{"formula": "ε-dititanium nitride", "sg": "P4_2/mnm", "case": "-0.75% uniaxial strain along [110]", "xc": "GFN1-xTB (tight binding)", "lowest optical phonon at the zone centre (negative if imaginary) [cm⁻¹]": -140.8}